{"formula": "Al₃Co₄Ti", "sg": "I4/mmm", "xc": "DFT (r2SCAN)", "transport spin polarization (negative if minority spins dominate) [%]": 0.00, "smallest principal plasma frequency [eV]": 0.77, "free-carrier plasma frequency along the direction where it is highest [eV]": 4.74, "ρλ [10⁻¹⁶ Ω m²]": 17.3, "ρλ along the best axis [10⁻¹⁶ Ω m²]": 11.7, "ρ0λ along the worst transport axis [10⁻¹⁶ Ω m²]": 379.4}
{"formula": "CrB-type NbB", "sg": "Cmcm", "xc": "DFT (r2SCAN)", "transport spin polarization (negative if minority spins dominate) [%]": 0.00, "smallest principal plasma frequency [eV]": 4.20, "free-carrier plasma frequency along the direction where it is highest [eV]": 5.28, "ρλ [10⁻¹⁶ Ω m²]": 14.4, "ρλ along the best axis [10⁻¹⁶ Ω m²]": 12.7, "ρ0λ along the worst transport axis [10⁻¹⁶ Ω m²]": 19.1}
{"formula": "TaY₃N₄", "sg": "Cmmm", "xc": "DFT (r2SCAN)", "transport spin polarization (negative if minority spins dominate) [%]": 0.00, "smallest principal plasma frequency [eV]": 4.80, "free-carrier plasma frequency along the direction where it is highest [eV]": 5.38, "ρλ [10⁻¹⁶ Ω m²]": 15.4, "ρλ along the best axis [10⁻¹⁶ Ω m²]": 14.1, "ρ0λ along the worst transport axis [10⁻¹⁶ Ω m²]": 17.1}
{"formula": "SrGaGe", "sg": "P63/mmc", "xc": "DFT (r2SCAN)", "transport spin polarization (negative if minority spins dominate) [%]": 0.00, "smallest principal plasma frequency [eV]": 2.44, "free-carrier plasma frequency along the direction where it is highest [eV]": 3.47, "ρλ [10⁻¹⁶ Ω m²]": 30.4, "ρλ along the best axis [10⁻¹⁶ Ω m²]": 23.0, "ρ0λ along the worst transport axis [10⁻¹⁶ Ω m²]": 36.3}
{"formula": "Ta₂InSe₄", "sg": "P-6m2", "xc": "DFT (r2SCAN)", "transport spin polarization (negative if minority spins dominate) [%]": 0.00, "smallest principal plasma frequency [eV]": 0.32, "free-carrier plasma frequency along the direction where it is highest [eV]": 2.60, "ρλ [10⁻¹⁶ Ω m²]": 37.1, "ρλ along the best axis [10⁻¹⁶ Ω m²]": 24.9, "vF (rms) [10⁵ m/s]": 3.35}
{"formula": "Ni₂MgPr₂", "sg": "P4/mbm", "xc": "DFT (r2SCAN)", "transport spin polarization (negative if minority spins dominate) [%]": 0.00, "smallest principal plasma frequency [eV]": 2.98, "free-carrier plasma frequency along the direction where it is highest [eV]": 3.59, "ρλ [10⁻¹⁶ Ω m²]": 18.7, "ρλ along the best axis [10⁻¹⁶ Ω m²]": 14.3, "ρ0λ along the worst transport axis [10⁻¹⁶ Ω m²]": 22.2}
{"formula": "Ga₈CoZr₂", "sg": "P4/mmm", "xc": "DFT (r2SCAN)", "transport spin polarization (negative if minority spins dominate) [%]": 0.00, "smallest principal plasma frequency [eV]": 3.31, "free-carrier plasma frequency along the direction where it is highest [eV]": 5.61, "ρλ [10⁻¹⁶ Ω m²]": 14.0, "ρλ along the best axis [10⁻¹⁶ Ω m²]": 11.3, "ρ0λ along the worst transport axis [10⁻¹⁶ Ω m²]": 26.5}
{"formula": "NiNbB₂", "sg": "Pnma", "xc": "DFT (r2SCAN)", "transport spin polarization (negative if minority spins dominate) [%]": 0.00, "smallest principal plasma frequency [eV]": 1.92, "free-carrier plasma frequency along the direction where it is highest [eV]": 3.63, "ρλ [10⁻¹⁶ Ω m²]": 22.6, "ρλ along the best axis [10⁻¹⁶ Ω m²]": 15.3, "ρ0λ along the worst transport axis [10⁻¹⁶ Ω m²]": 48.2}
{"formula": "La5P4Te", "sg": "Immm", "xc": "r2SCAN+rVV10", "transport spin polarization (negative if minority spins dominate) [%]": 0.00, "vF (rms) [10⁵ m/s]": 6.11, "smallest principal plasma frequency [eV]": 2.32, "ρλ [10⁻¹⁶ Ω m²]": 40.4, "ρλ along the best axis [10⁻¹⁶ Ω m²]": 32.7, "ρ0λ along the worst transport axis [10⁻¹⁶ Ω m²]": 56.4}
{"formula": "B20 CoSi", "xc": "DFT (r2SCAN)", "transport spin polarization (negative if minority spins dominate) [%]": 0.00, "smallest principal plasma frequency [eV]": 0.88, "free-carrier plasma frequency along the direction where it is highest [eV]": 0.88, "ρλ [10⁻¹⁶ Ω m²]": 114.5, "ρλ along the best axis [10⁻¹⁶ Ω m²]": 114.5, "ρ0λ along the worst transport axis [10⁻¹⁶ Ω m²]": 114.5}
{"formula": "Rb2Sb3Te6", "sg": "C2/m", "xc": "r2SCAN+rVV10", "transport spin polarization (negative if minority spins dominate) [%]": 0.00, "vF (rms) [10⁵ m/s]": 3.54, "smallest principal plasma frequency [eV]": 0.48, "ρλ [10⁻¹⁶ Ω m²]": 48.9, "ρλ along the best axis [10⁻¹⁶ Ω m²]": 32.8, "ρ0λ along the worst transport axis [10⁻¹⁶ Ω m²]": 872.9}
{"formula": "In₄GeS₃", "sg": "I4/mmm", "xc": "DFT (r2SCAN)", "transport spin polarization (negative if minority spins dominate) [%]": 0.00, "smallest principal plasma frequency [eV]": 3.83, "free-carrier plasma frequency along the direction where it is highest [eV]": 5.36, "ρλ [10⁻¹⁶ Ω m²]": 19.2, "ρλ along the best axis [10⁻¹⁶ Ω m²]": 16.1, "ρ0λ along the worst transport axis [10⁻¹⁶ Ω m²]": 31.4}
{"formula": "RhPt₂Ge", "sg": "I4/mcm", "xc": "DFT (r2SCAN)", "transport spin polarization (negative if minority spins dominate) [%]": 0.00, "smallest principal plasma frequency [eV]": 3.10, "free-carrier plasma frequency along the direction where it is highest [eV]": 3.33, "ρλ [10⁻¹⁶ Ω m²]": 14.6, "ρλ along the best axis [10⁻¹⁶ Ω m²]": 14.2, "ρ0λ along the worst transport axis [10⁻¹⁶ Ω m²]": 15.5}
{"formula": "SnInO₂", "sg": "R-3m", "xc": "DFT (r2SCAN)", "transport spin polarization (negative if minority spins dominate) [%]": 0.00, "smallest principal plasma frequency [eV]": 1.73, "free-carrier plasma frequency along the direction where it is highest [eV]": 6.99, "ρλ [10⁻¹⁶ Ω m²]": 19.5, "ρλ along the best axis [10⁻¹⁶ Ω m²]": 13.5, "ρ0λ along the worst transport axis [10⁻¹⁶ Ω m²]": 166.3}
{"formula": "Cu₄CsSe₃", "sg": "P4/mmm", "xc": "DFT (r2SCAN)", "transport spin polarization (negative if minority spins dominate) [%]": 0.00, "smallest principal plasma frequency [eV]": 0.89, "free-carrier plasma frequency along the direction where it is highest [eV]": 2.49, "ρλ [10⁻¹⁶ Ω m²]": 33.4, "ρλ along the best axis [10⁻¹⁶ Ω m²]": 24.3, "ρ0λ along the worst transport axis [10⁻¹⁶ Ω m²]": 131.2}
{"formula": "InCd₃Au₂", "sg": "Pmc2₁", "xc": "DFT (r2SCAN)", "transport spin polarization (negative if minority spins dominate) [%]": 0.00, "smallest principal plasma frequency [eV]": 4.92, "free-carrier plasma frequency along the direction where it is highest [eV]": 6.05, "ρλ [10⁻¹⁶ Ω m²]": 16.4, "ρλ along the best axis [10⁻¹⁶ Ω m²]": 14.3, "ρ0λ along the worst transport axis [10⁻¹⁶ Ω m²]": 18.9}
{"formula": "Sr2TaNb4O9", "sg": "P4/mmm", "xc": "DFT (r2SCAN)", "transport spin polarization (negative if minority spins dominate) [%]": 0.00, "smallest principal plasma frequency [eV]": 0.91, "free-carrier plasma frequency along the direction where it is highest [eV]": 3.66, "ρλ [10⁻¹⁶ Ω m²]": 31.4, "ρλ along the best axis [10⁻¹⁶ Ω m²]": 21.7, "ρ0λ along the worst transport axis [10⁻¹⁶ Ω m²]": 287.7}
{"formula": "Sc5GeS4", "sg": "I4/m", "xc": "DFT (r2SCAN)", "transport spin polarization (negative if minority spins dominate) [%]": 0.00, "smallest principal plasma frequency [eV]": 4.48, "free-carrier plasma frequency along the direction where it is highest [eV]": 5.14, "ρλ [10⁻¹⁶ Ω m²]": 14.1, "ρλ along the best axis [10⁻¹⁶ Ω m²]": 12.0, "ρ0λ along the worst transport axis [10⁻¹⁶ Ω m²]": 15.4}
{"formula": "rocksalt HfN", "xc": "DFT (r2SCAN)", "transport spin polarization (negative if minority spins dominate) [%]": 0.00, "smallest principal plasma frequency [eV]": 9.34, "free-carrier plasma frequency along the direction where it is highest [eV]": 9.34, "ρλ [10⁻¹⁶ Ω m²]": 6.6, "ρλ along the best axis [10⁻¹⁶ Ω m²]": 6.6, "ρ0λ along the worst transport axis [10⁻¹⁶ Ω m²]": 6.6}
{"formula": "Ga₂Au₂Li", "sg": "Pmmn", "xc": "r2SCAN+rVV10", "transport spin polarization (negative if minority spins dominate) [%]": 0.00, "vF (rms) [10⁵ m/s]": 10.27, "smallest principal plasma frequency [eV]": 5.79, "ρλ [10⁻¹⁶ Ω m²]": 10.5, "ρλ along the best axis [10⁻¹⁶ Ω m²]": 8.4, "ρ0λ along the worst transport axis [10⁻¹⁶ Ω m²]": 15.9}
{"formula": "SnLi", "sg": "Fd-3m", "xc": "r2SCAN+rVV10", "transport spin polarization (negative if minority spins dominate) [%]": 0.00, "vF (rms) [10⁵ m/s]": 7.88, "smallest principal plasma frequency [eV]": 4.90, "ρλ [10⁻¹⁶ Ω m²]": 17.3, "ρλ along the best axis [10⁻¹⁶ Ω m²]": 17.3, "ρ0λ along the worst transport axis [10⁻¹⁶ Ω m²]": 17.3}
{"formula": "Ca5B3N6", "sg": "Im-3m", "xc": "r2SCAN+rVV10", "transport spin polarization (negative if minority spins dominate) [%]": 0.00, "vF (rms) [10⁵ m/s]": 2.25, "smallest principal plasma frequency [eV]": 1.95, "ρλ [10⁻¹⁶ Ω m²]": 32.3, "ρλ along the best axis [10⁻¹⁶ Ω m²]": 32.3, "ρ0λ along the worst transport axis [10⁻¹⁶ Ω m²]": 32.3}
{"formula": "TiScN₂", "sg": "R-3m", "xc": "DFT (r2SCAN)", "transport spin polarization (negative if minority spins dominate) [%]": 0.00, "smallest principal plasma frequency [eV]": 5.59, "free-carrier plasma frequency along the direction where it is highest [eV]": 5.74, "ρλ [10⁻¹⁶ Ω m²]": 9.9, "ρλ along the best axis [10⁻¹⁶ Ω m²]": 9.9, "ρ0λ along the worst transport axis [10⁻¹⁶ Ω m²]": 9.9}
{"formula": "CuTi₅Sb₃", "sg": "P6₃/mcm", "xc": "DFT (r2SCAN)", "transport spin polarization (negative if minority spins dominate) [%]": 0.00, "smallest principal plasma frequency [eV]": 2.14, "free-carrier plasma frequency along the direction where it is highest [eV]": 3.19, "ρλ [10⁻¹⁶ Ω m²]": 23.3, "ρλ along the best axis [10⁻¹⁶ Ω m²]": 14.7, "ρ0λ along the worst transport axis [10⁻¹⁶ Ω m²]": 33.0}
{"formula": "Mo₂Nb₃", "sg": "P-3m1", "xc": "r2SCAN+rVV10", "transport spin polarization (negative if minority spins dominate) [%]": 0.00, "vF (rms) [10⁵ m/s]": 4.87, "smallest principal plasma frequency [eV]": 4.58, "ρλ [10⁻¹⁶ Ω m²]": 6.1, "ρλ along the best axis [10⁻¹⁶ Ω m²]": 4.9, "ρ0λ along the worst transport axis [10⁻¹⁶ Ω m²]": 11.8}
{"formula": "TaNb2Au", "sg": "Cmmm", "xc": "DFT (r2SCAN)", "transport spin polarization (negative if minority spins dominate) [%]": 0.00, "smallest principal plasma frequency [eV]": 4.56, "free-carrier plasma frequency along the direction where it is highest [eV]": 5.87, "ρλ [10⁻¹⁶ Ω m²]": 10.2, "ρλ along the best axis [10⁻¹⁶ Ω m²]": 7.8, "ρ0λ along the worst transport axis [10⁻¹⁶ Ω m²]": 15.1}
{"formula": "Au₃Sc", "sg": "Pmmn", "xc": "DFT (r2SCAN)", "transport spin polarization (negative if minority spins dominate) [%]": 0.00, "smallest principal plasma frequency [eV]": 3.96, "free-carrier plasma frequency along the direction where it is highest [eV]": 5.22, "ρλ [10⁻¹⁶ Ω m²]": 15.0, "ρλ along the best axis [10⁻¹⁶ Ω m²]": 12.9, "ρ0λ along the worst transport axis [10⁻¹⁶ Ω m²]": 21.7}
{"formula": "BiSn₂Ba", "sg": "Cm", "xc": "DFT (r2SCAN)", "transport spin polarization (negative if minority spins dominate) [%]": 0.00, "smallest principal plasma frequency [eV]": 2.27, "free-carrier plasma frequency along the direction where it is highest [eV]": 3.46, "ρλ [10⁻¹⁶ Ω m²]": 32.8, "ρλ along the best axis [10⁻¹⁶ Ω m²]": 24.1, "ρ0λ along the worst transport axis [10⁻¹⁶ Ω m²]": 45.8}
{"formula": "Y₅SbTe₄", "sg": "I4/mmm", "xc": "DFT (r2SCAN)", "transport spin polarization (negative if minority spins dominate) [%]": 0.00, "smallest principal plasma frequency [eV]": 1.82, "free-carrier plasma frequency along the direction where it is highest [eV]": 4.37, "ρλ [10⁻¹⁶ Ω m²]": 22.1, "ρλ along the best axis [10⁻¹⁶ Ω m²]": 16.3, "ρ0λ along the worst transport axis [10⁻¹⁶ Ω m²]": 74.0}
{"formula": "V₂NbC", "sg": "C2/m", "xc": "DFT (r2SCAN)", "transport spin polarization (negative if minority spins dominate) [%]": 0.00, "smallest principal plasma frequency [eV]": 3.33, "free-carrier plasma frequency along the direction where it is highest [eV]": 4.25, "ρλ [10⁻¹⁶ Ω m²]": 12.3, "ρλ along the best axis [10⁻¹⁶ Ω m²]": 9.9, "ρ0λ along the worst transport axis [10⁻¹⁶ Ω m²]": 16.2}
{"formula": "Pb₄KS₅", "sg": "I4/m", "xc": "r2SCAN+rVV10", "transport spin polarization (negative if minority spins dominate) [%]": 0.00, "vF (rms) [10⁵ m/s]": 3.70, "smallest principal plasma frequency [eV]": 1.83, "ρλ [10⁻¹⁶ Ω m²]": 34.2, "ρλ along the best axis [10⁻¹⁶ Ω m²]": 20.1, "ρ0λ along the worst transport axis [10⁻¹⁶ Ω m²]": 52.8}
{"formula": "RhCa₂Sr", "sg": "Pnma", "xc": "DFT (r2SCAN)", "transport spin polarization (negative if minority spins dominate) [%]": 0.00, "smallest principal plasma frequency [eV]": 1.95, "free-carrier plasma frequency along the direction where it is highest [eV]": 2.95, "ρλ [10⁻¹⁶ Ω m²]": 30.7, "ρλ along the best axis [10⁻¹⁶ Ω m²]": 22.0, "ρ0λ along the worst transport axis [10⁻¹⁶ Ω m²]": 46.2}